Simulation summary

- Se3 W1 (#221): LDA (remark: doubtful: it includes the strain energy of another functional's geometry) structural energy difference relative to the P4/ncc form 295.6 meV atom⁻¹